Computed values

* otherwise hydrogen-terminated Si(110) surface, band of the symmetric Si-Cl stretch of Cl bonded to Si (one mode per cell) at the reacting site after the step SiH2Cl2(g) → SiHCl2* + H* (at two bonded surface atoms (bare Ge and bare Ge)), 1.3 nm² surface cell: DFT (PBEsol) (remark: not checked against measurements; the product may have lower forms; rough, from few k-points) infrared intensity (per cell, summed over both in-plane directions) 1.4 km/mol
* amorphous SiO<sub>2</sub> surface with 4.1 OH groups per nm², band of the wag of CH2 bonded to C and N (mixed with the umbrella of CH3 bonded to C; 2 modes per cell) at the reacting site before the step O-H* + O-Hf(NEtMe)3* → (O)2Hf(NEtMe)2* + HNEtMe (earlier: Hf(NEtMe)4 binds at O-H and loses NEtMe as HNEtMe), 1.5 nm² surface cell: DFT (PBEsol) (remark: not checked against measurements; one small patch, and a learned potential made the glass; rough, from few k-points) infrared intensity (per cell, summed over both in-plane directions) 6.8 km/mol